With DD-PBE0 on HSE06 geometries, we obtain for As on Ga's site in zinc-blende GaP (F-43m) (charge -1, spin 1/2, about C3v symmetry, nucleus: P with 4 Ga at 2.36 to 2.37 Å, 3.68 Å from the atom with the most spin, mean of 3 alike) (remark: a mean over unlike nuclei or directions; the isotropic part lacks core polarization) a ³¹P isotropic hyperfine interaction a_iso of 27.3 MHz and a b(³¹P) (A∥ = a + 2b) of 1.59 MHz.